Calculations on Fe₃GeO₄ (space group I4̄2m) (at 3 GPa) with HSE06 (remark: not the ground state) yield a mean atomic volume of 12.7 Å3/atom.